{"formula": "amorphous InGaZnO₄ with a low mass density of 4.75 g cm⁻³", "case": "Zn atom (bonded to 3 O; 3.61 Å from the defect) at an O vacancy holding one H (charge +1; as H on metal; the missing O was bonded to 2 In and 1 Ga; nearest metals Ga at 1.9 Å, In at 2.4 Å, In at 2.9 Å, Zn at 3.3 Å and Zn at 4.0 Å)", "xc": "r²SCAN", "remark": "not checked against measurements; a learned potential made the glass; without the cell's charged background, about 0.2 eV higher per unit of positive charge; with the core hole its sign may differ", "initial-state contribution to the Zn 1s binding energy shift from the average over Zn atoms in the defect-free film [eV]": 0.56, "initial-state ΔBE(Zn 1s) vs. the same atom without the defect [eV]": -0.01}